RPBE ΔSCF on r2SCAN+rVV10 geometries run on clean (0001) surface of ruthenium, Cl atom (bonded to W) of intact adsorbed WCl5, adsorbate coverage of 0.99 per nm² (remark: its lab check passed, but had no case like this; at best metastable, as a reacted form is lower; a charge-transfer final state, so the main line may lie higher) finished: core-level Cl 2p3/2 binding energy (from the Fermi level, calibrated to one measured line) = 197.68 eV
r2SCAN ΔSCF on r2SCAN+rVV10 geometries run on CH3-terminated amorphous SiO2 (4.1 Si-CH3 nm⁻²), Cl atom (bonded to Al; one of 3 alike) of intact adsorbed AlCl3, adsorbate coverage of 0.69 per nm² (remark: its lab check passed, but had no case like this; one small patch, and a learned potential made the glass) finished: core-level Cl 2p3/2 binding energy (from the vacuum level of the adsorbate-free surface, calibrated to one measured line) = 203.83 eV
PBEsol ΔSCF on r2SCAN+rVV10 geometries run on hydroxylated (-111) face of monoclinic-phase HfO2 bearing 2.3 terminal and 2.3 bridging OH groups per square nanometer, Cl atom (in Cl3Si; bonded to Si, and to Hf of the surface; one of 2 alike) of the adsorbed product of the step O-H* + SiCl4 → O-SiCl3* + HCl, adsorbate coverage of 0.76 per nm² (remark: its lab check passed, but had no case like this; the product may have lower forms) finished: core-level Cl 2p3/2 binding energy (from the vacuum level of the adsorbate-free surface, calibrated to one measured line) = 204.38 eV
PBEsol ΔSCF on r2SCAN+rVV10 geometries run on (110) surface of molybdenum with a 2×1 superstructure of oxygen in threefold hollows at half-monolayer coverage, Cl atom (in Cl3Hf; bonded to Hf) of reacted HfCl4 (split into Cl3Hf (on Mo and O) and Cl (on Mo)), adsorbate coverage of 0.89 per nm² (remark: its lab check passed, but had no case like this; other products may be lower) finished: core-level Cl 2p3/2 binding energy (from the Fermi level, calibrated to one measured line) = 199.15 eV
PBEsol ΔSCF on r2SCAN+rVV10 geometries run on bare Si(111), with adatoms and rest atoms (2×2), Cl atom (bonded to Si of the surface) of reacted HfCl4 (split into Cl3Hf (on Si) and Cl (on Si)), adsorbate coverage of 0.65 per nm² (remark: its lab check passed, but had no case like this; the real surface's full reconstruction is left out; other products may be lower) finished: core-level Cl 2p3/2 binding energy (from the vacuum level of the adsorbate-free surface, calibrated to one measured line) = 203.88 eV
PBEsol ΔSCF on r2SCAN+rVV10 geometries run on amorphous Al2O3 surface at a coverage of 7.2 OH per nm², Cl atom (in Cl3Hf; bonded to Hf, and to Al of the surface) of the adsorbed product of the step O-H* + HfCl4 → O-HfCl3* + HCl, adsorbate coverage of 0.90 per nm² (remark: its lab check passed, but had no case like this; one small patch, and a learned potential made the glass; the surface is metastable, as it has a lower form; the product may have lower forms) finished: core-level Cl 2p3/2 binding energy (from the vacuum level of the adsorbate-free surface, calibrated to one measured line) = 203.62 eV
r2SCAN ΔSCF on r2SCAN+rVV10 geometries run on bare (10-10) β-Si3N4, Cl atom (bonded to Si of the surface; one of 2 alike) of reacted HfCl4 (split into Cl2Hf (on N and Si) and 2 × Cl (on Si)), adsorbate coverage of 0.76 per nm² (remark: its lab check passed, but had no case like this; other products may be lower) finished: core-level Cl 2p3/2 binding energy (from the vacuum level of the adsorbate-free surface, calibrated to one measured line) = 205.41 eV
RPBE ΔSCF on r2SCAN+rVV10 geometries run on Ir(111) surface with a 1/4 ML (2×2) oxygen overlayer in fcc hollow sites, Cl atom (in CH3AlCl; bonded to Al) of reacted AlMe2Cl (split into CH3AlCl (on Ir and O) and CH3 (on O)), adsorbate coverage of 0.98 per nm² (remark: its lab check passed, but had no case like this; other products may be lower) finished: core-level Cl 2p3/2 binding energy (from the Fermi level, calibrated to one measured line) = 198.50 eV
r2SCAN ΔSCF on r2SCAN+rVV10 geometries run on bare, unpassivated NiSi(010) (space group No. 62, Pnma setting, b shortest), Cl atom (bonded to Si of the surface) of adsorbed atomic Cl, adsorbate coverage of 0.89 per nm² (remark: its lab check passed, but had no case like this; the thin slab distorts; the surface is metastable, as it has a lower form) finished: core-level Cl 2p3/2 binding energy (from the Fermi level, calibrated to one measured line) = 198.66 eV
HSE06 ΔSCF on r2SCAN+rVV10 geometries run on clean amorphous InGaZnO4 surface, Cl atom (bonded to In, and to In of the surface) of intact adsorbed InCl3, adsorbate coverage of 0.86 per nm² (remark: its lab check passed, but had no case like this; one small patch, and a learned potential made the glass) finished: core-level Cl 2p3/2 binding energy (from the vacuum level of the adsorbate-free surface, calibrated to one measured line) = 204.66 eV